DFT results

Calculations on K2Ir2TeSe3 (No. 8) with optB88-vdW (remark: doubtful: it includes the strain energy of another functional's geometry) yield a formation energy from the elements of -0.58 eV/atom.
Calculations on CaIn2Ge2 (No. 164) with TM (remark: doubtful: it includes the strain energy of another functional's geometry) yield a formation energy from the elements of -0.29 eV/atom.
With SevenNet-0 (machine-learned potential), we obtain for Ni5Cu6 (No. 12) a formation energy from the elements of 0.01 eV/atom.
Calculations on MgHfPt2Sb2 (No. 122) with r2SCAN yield a formation energy from the elements of -0.98 eV/atom.
Calculations on Co2PtNi2 (No. 139) with r2SCAN+rVV10 (remark: doubtful: it includes the strain energy of another functional's geometry) yield a formation energy from the elements of -0.01 eV/atom.
Calculations on ordered Hf0.25Ti0.75Au (No. 42) with HSE06 yield a formation energy from the elements of -0.48 eV/atom.
Calculations on In2Al3O8 (No. 12) with PBEsol yield a formation energy from the elements of -2.37 eV/atom.
Calculations on Sc2Zr2N3 (No. 12) with HSE06 (remark: doubtful: it includes the strain energy of another functional's geometry) yield a formation energy from the elements of -1.70 eV/atom.
Calculations on SrCa3Al4O10 (No. 1) with PBEsol yield a formation energy from the elements of -3.09 eV/atom.
Calculations on RuPt (No. 129) with r2SCAN+D3(BJ)-ATM yield a formation energy from the elements of -0.04 eV/atom.
With r2SCAN+SOC, we obtain for CaMgAu2 (No. 166) (remark: doubtful: it includes the strain energy of another functional's geometry) a formation energy from the elements of -0.70 eV/atom.
Calculations on lithium metasilicate (No. 36) with PBEsol+D3(BJ) (remark: doubtful: it includes the strain energy of another functional's geometry) yield a formation energy from the elements of -2.59 eV/atom. Experimentally, Li2SiO3 (Cmc21) has a formation enthalpy of -1648.1 kJ/mol (298 K).
Calculations on Ba2SrV3O9 (No. 164) with PBEsol (remark: doubtful) yield a formation energy from the elements of -2.82 eV/atom.
With r2SCAN, we obtain for RbTeS2 (P1) a formation energy from the elements of -0.60 eV/atom.
Calculations on Ag2CdSiSTe3 (No. 1) with r2SCAN yield a formation energy from the elements of -0.29 eV/atom.
Calculations on YZnGa3 (No. 107) with PET-OMAD-S (machine-learned potential) yield a formation energy from the elements of -0.44 eV/atom.
Calculations on Nb2Ni3Al (No. 194) with r2SCAN+rVV10 yield a formation energy from the elements of -0.35 eV/atom.
With PBEsol, we obtain for MoWCoNi2Si4 (No. 8) a formation energy from the elements of -0.16 eV/atom.
With rVV10, we obtain for BiIn2Sb3Te9 (No. 8) a formation energy from the elements of -0.17 eV/atom.
With r2SCAN, we obtain for ordered Ba0.5Sr1.5Si3 (No. 38) a formation energy from the elements of -0.45 eV/atom.
With HSE06, we obtain for La2NTe (No. 129) (remark: doubtful: it includes the strain energy of another functional's geometry) a formation energy from the elements of -1.66 eV/atom.
Calculations on HfZr3Ir2Ga6 (R3m) with r2SCAN yield a formation energy from the elements of -0.69 eV/atom.
Calculations on yttrium niobate (No. 13) with r2SCAN+D3(BJ) yield a formation energy from the elements of -3.50 eV/atom.
Calculations on Y2SiGeO7 (P43) with HSE06 yield a formation energy from the elements of -3.05 eV/atom.